DFT results

formula & theory & remark & result \\
\hline
Rh(110) [Fm-3m]/Ca₃BiN(110) [Pm-3m] & r²SCAN+rVV10 & this method failed a lab check: work of separation & ideal work of separation 2.47 J m-2 \\
BaF₂(111) [Fm-3m]/ZnGeN₂(010) [Pna2₁] & r²SCAN+rVV10 & - & ideal work of separation 0.954 J m-2; shortest film–substrate distance 1.85 Å; potential step due to the interface dipole -1.84 eV \\
Pm-3m YMg(100) on P63mc GaN(11-20) & r²SCAN+rVV10 & this method failed a lab check: work of separation & ideal work of separation 3.49 J m-2 \\
BeO(11-20) [P6₃mc]/RbNdS₂(10-14) [R-3m] & r²SCAN+rVV10 & - & ideal work of separation 0.444 J m-2; shortest film–substrate distance 2.29 Å; potential step due to the interface dipole 0.827 eV \\
P3121 BaZnO2(10-10) on I4/mmm Bi2O2Se(101) & r²SCAN+rVV10 & - & ideal work of separation 1.12 J m-2; shortest film–substrate distance 2.00 Å; potential step due to the interface dipole -0.679 eV \\
C(0001) [P6₃/mmc]/InF₃(01-12) [R-3c], coincidence cell 2 & r²SCAN+rVV10 & this method failed a lab check: work of separation & ideal work of separation 0.0753 J m-2 \\
Re(0001) on YF3(111) (β-YF3 structure) & r²SCAN+rVV10 & this method failed a lab check: a work of adhesion's change between two substrates & ideal work of separation 0.710 J m-2; adhesion work (no more than twice the surface energy of the metal) 0.713 J m-2; Young contact angle θY 141 ° \\
P6/mmm LaZn5(11-21) on P21/c ZrO2(11-1) & r²SCAN+rVV10 & this method failed a lab check: work of separation & ideal work of separation 1.12 J m-2 \\
bilayer HfTe3 & r²SCAN+rVV10 & this method failed a lab check: work of separation & W_sep 0.381 J m-2 \\
BiOI(001) [P4/nmm]/SnO(001) [P4/nmm] & r²SCAN+rVV10 & - & ideal work of separation 0.308 J m-2; shortest film–substrate distance 4.16 Å; potential step due to the interface dipole -0.193 eV \\
As₂S₃(010) [P2₁/c]/Zn₂SnO₄(010) [Imma] [spinel (110)] & r²SCAN+rVV10 & - & ideal work of separation 0.717 J m-2; shortest film–substrate distance 1.82 Å; potential step due to the interface dipole 0.226 eV \\
ZrO₂(100) [P4₂/nmc]/CdCN₂(01-12) [R-3m] & r²SCAN+rVV10 & - & ideal work of separation 1.67 J m-2; shortest film–substrate distance 2.30 Å; potential step due to the interface dipole 0.0599 eV \\
ZrO₂(100) [P4₂/nmc]/GaGeTe(0001) [R-3m], coincidence cell 2 & r²SCAN+rVV10 & - & ideal work of separation 0.472 J m-2; shortest film–substrate distance 3.24 Å; potential step due to the interface dipole 0.270 eV \\
RbF(100) [Fm-3m]/InGaN₂(100) [Pmc2₁] [wurtzite (11-20)] & r²SCAN+rVV10 & - & ideal work of separation 0.980 J m-2; shortest film–substrate distance 2.37 Å; potential step due to the interface dipole -2.88 eV \\
RuO₂(101) [P4₂/mnm]/LaMg₃(111) [Fm-3m], coincidence cell 2 & r²SCAN+rVV10 & - & ideal work of separation 5.44 J m-2; shortest film–substrate distance 1.90 Å; contact potential 2.89 eV \\
Fm-3m Cu(110) on Pm-3m FeNi3(110), fit 3 & r²SCAN+rVV10 & - & ideal work of separation 4.89 J m-2; shortest film–substrate distance 2.50 Å; contact potential 0.104 eV \\
MgCl₂(0001) [P-3m1]/LaSeF(10-12) [P6₃/mmc], coincidence cell 2 & r²SCAN+rVV10 & - & ideal work of separation 0.257 J m-2; shortest film–substrate distance 2.91 Å; potential step due to the interface dipole -0.308 eV \\
AlF₃(01-12) [R-3c]/HfO₂(110) [Pca2₁], coincidence cell 2 & r²SCAN+rVV10 & - & ideal work of separation 1.20 J m-2; shortest film–substrate distance 1.76 Å; potential step due to the interface dipole 1.81 eV \\
KI(100) [Fm-3m]/Ca₂Si(001) [Pnma] & r²SCAN+rVV10 & - & ideal work of separation 0.383 J m-2; shortest film–substrate distance 3.22 Å; potential step due to the interface dipole -0.964 eV \\
Pb(111) bonded to K2NiF4-type Sr₂TiO₄(001) & r²SCAN+rVV10 & this method failed a lab check: a work of adhesion's change between two substrates & ideal work of separation 0.550 J m-2; adhesion work (no more than twice the surface energy of the metal) 0.552 J m-2; Young contact angle θY 79.3 ° \\
BaF₂(110) [Fm-3m]/ZnF₂(110) [P4₂/mnm] & r²SCAN+rVV10 & - & ideal work of separation 0.514 J m-2; shortest film–substrate distance 1.98 Å; potential step due to the interface dipole -2.02 eV \\
BaTe(100) [Fm-3m]/SrTiO₃(100) [Pm-3m] & r²SCAN+rVV10 & - & ideal work of separation 0.596 J m-2; shortest film–substrate distance 2.83 Å; potential step due to the interface dipole -0.0145 eV \\
PtSe₂(0001) [P-3m1]/NaH(100) [Fm-3m] & r²SCAN+rVV10 & this method failed a lab check: work of separation & ideal work of separation 0.298 J m-2 \\
Fm-3m KF(100) on Pnma SrCO3(101) & r²SCAN+rVV10 & - & ideal work of separation 0.594 J m-2; shortest film–substrate distance 2.43 Å; potential step due to the interface dipole -0.839 eV \\
Sn(110) [I4₁/amd]/LaAsTe(001) [Pnma] & r²SCAN+rVV10 & this method failed a lab check: work of separation & ideal work of separation 0.907 J m-2 \\
P-62m CaP(10-10) on Pnma Sb2Se3(100) & r²SCAN+rVV10 & - & ideal work of separation 0.979 J m-2; shortest film–substrate distance 2.59 Å; potential step due to the interface dipole -1.66 eV \\
Cu(111) [Fm-3m]/BN(0001) [P6₃/mmc] & r²SCAN+rVV10 & this method failed a lab check: work of separation & ideal work of separation 0.510 J m-2 \\
CuGaSe₂(110) [I-42d]/CaSnO₃(100) [Pnma] & r²SCAN+rVV10 & - & ideal work of separation 1.18 J m-2; shortest film–substrate distance 1.90 Å; potential step due to the interface dipole 0.770 eV \\
Zr₅Ge₃(10-10) [P6₃/mcm]/LiBr(100) [Fm-3m] & r²SCAN+rVV10 & this method failed a lab check: work of separation & ideal work of separation 0.795 J m-2 \\
CrO₂(100) [P4₂/mnm]/InTe(100) [Fm-3m] & r²SCAN+rVV10 & - & ideal work of separation 1.31 J m-2; shortest film–substrate distance 2.09 Å; contact potential 2.06 eV \\
CaMoO₄(001) [I4₁/a]/CaWO₄(001) [I4₁/a] & r²SCAN+rVV10 & - & ideal work of separation 1.48 J m-2; shortest film–substrate distance 2.42 Å; potential step due to the interface dipole 0.0213 eV \\
MoGe₂(001) [Pnma]/Ti₂C(111) [Fd-3m] & r²SCAN+rVV10 & - & ideal work of separation 4.44 J m-2; shortest film–substrate distance 2.02 Å; contact potential -0.771 eV \\